Calculated properties

A (010)-oriented surface of K2PbSeTe [P2_1/m] (6.8 Å thick) was studied in HSEsol, where its E_vac − E_VBM equals 4.3 eV.

A (100)-oriented surface of K2CuVS4 [Fddd] (4.0 Å thick) was studied in DFT-r2SCAN, where its E_vac − E_VBM equals 4.0 eV.

A (101)-oriented surface of YGeS [P4/nmm] (6.9 Å thick) was studied in DFT-PBEsol, where its E_vac − E_VBM equals 5.1 eV.

Within DFT-HSE06, a (100)-oriented surface of In3GaAl2N6 [C2] (9.9 Å thick) is found to have an E_vac − E_VBM of 5.8 eV.

A two-dimensional structure of Hf4ZrSe8Te2 [Cm] (2 ML) was studied in HSE03 (remark: doubtful: this k-mesh is coarse for a metal), where its E_vac − E_VBM equals 5.3 eV.

A (10-11)-oriented surface of Rb2HfCl6 [R-3] (11.6 Å thick) was studied in MS-PBEl, where its E_vac − E_VBM equals 7.0 eV.

A two-dimensional structure of GaAlS3 was studied in BLYP, where its E_vac − E_VBM equals 6.5 eV.

A (010)-oriented surface of Na2CuF4 [P2_1/c] (9.2 Å thick) was studied in DFT-PBEsol, where its E_vac − E_VBM equals 5.4 eV.

The (010) surface of Ag2CdSiS3Se [Cm] (7.8 Å film) was studied in HISS+SOC, where its E_vac − E_VBM equals 7.0 eV.

Within HLE17, the (0001) surface of InSnBr3 [R-3] (14.2 Å film) is found to have an E_vac − E_VBM of 6.3 eV.

A sheet of Mg2SeI2 [P-3m1] (3 layers) was studied in SCAN+rVV10, where its E_vac − E_VBM equals 6.4 eV.

The (100) surface of RbKSb2S4 [C2] (7.6 Å film) was studied in DFT-PBEsol, where its E_vac − E_VBM equals 4.2 eV.

Within DFT-HSE06, a (11-20)-oriented surface of ordered ZnS0.25Se0.75 [P3m1] (5.9 Å thick) is found to have an E_vac − E_VBM of 6.6 eV.

Within TASK, a two-dimensional structure of Ge2PtSe2Te2 [C2/m] (2 ML) is found to have an E_vac − E_VBM of 5.4 eV.

A (010)-oriented surface of Ca3Cu2O5 [Immm] (7.6 Å thick) was studied in r2SCAN+D4, where its E_vac − E_VBM equals 4.1 eV.

A (11-20)-oriented surface of SrAuAs [P6_3/mmc] (4.5 Å thick) was studied in DFT-r2SCAN, where its E_vac − E_VBM equals 3.8 eV.

Within DFT-PBEsol, the (100) surface of InTaO4 [Cmmm] (6.8 Å film) is found to have an E_vac − E_VBM of 7.3 eV.

Within vdW-DF, a (100)-oriented surface of In4AlAsSb4 [Imm2] (9.0 Å thick) is found to have an E_vac − E_VBM of 4.6 eV.

Within DFT-PBEsol, a (11-20)-oriented surface of CsYSnCl6 [P312] (7.2 Å thick) is found to have an E_vac − E_VBM of 6.7 eV.

Within r2SCAN+D3(BJ), a sheet of ZrTeSe4 [P2/m] (2 layers) is found to have an E_vac − E_VBM of 5.8 eV.

Within HSE06+D3, a two-dimensional structure of CuTeSeCl [P2_1/c] (3 ML) is found to have an E_vac − E_VBM of 6.1 eV.

Within HLE17, a (001) film of ScAlN2 (about 8 Å thick ({100} on the underlying cubic axes)) is found to have an E_vac − E_VBM of 4.1 eV.

Within DFT (LDA), a (001)-oriented surface of pyrite-type PbO2 (8.1 Å thick) is found to have an E_vac − E_VBM of 7.7 eV.

Within optB86b-vdW, a (010)-oriented surface of TiSi2C3 [Imm2] (9.6 Å thick) is found to have an E_vac − E_VBM of 5.6 eV.